Computed values

DFT (r2SCAN) predicts that FeNiB (Amm2, no. 38) has a density of states within about 0.4 eV of the Fermi level of 0.574 states/eV per atom, a spin polarisation near the Fermi level of -50.71 % and a largest spin moment on one atom of 2.497 μB.

DFT (PBEsol) gives the (10-10) surface of wurtzite CdTe (P63mc) (15.7 Å film) an electron affinity of 3.89 eV. In experiments on CdTe (zinc blende, F-43m), the electron affinity is 4.28 eV (300 K).

DFT (PBEsol) gives a neutral Mg-site vacancy in MgCd2ZnS4 (Pm, no. 6) (-1.2% biaxial epitaxial strain on (001), i.e. {10-10} of the hexagonal parent, 32-atom simulation cell) a mean outward shift of the defect site's first shell of neighbours of -0.090 Å and a largest shift of a host atom of 0.260 Å.

DFT (PBEsol) gives GaAlS3 (R3c, no. 161) a formation energy of -0.85 eV per atom.

r2SCAN+D3(BJ) predicts that a 2D slab of Hf3SSe5 (Cm, no. 8) (3 monolayers) (remark: doubtful) has an ionization energy of 5.91 eV.

PBE+D3(BJ) gives Cl substituting for S (site 1 of 4) in TaMo3S8 (P-6m2) (1 in 24) a substitution energy of -0.51 eV.

PET-OMat-S (machine-learned potential) predicts that the (100) face of Ga5As4Sb (Imm2, no. 44) (d_slab = 6.1 Å) has a surface energy of 0.54 J/m².

PET-OMAD-S (machine-learned potential) gives Li3Cl2I (I4/mmm, no. 139) (remark: without LO-TO splitting) a highest zone-center phonon of 354 cm⁻¹.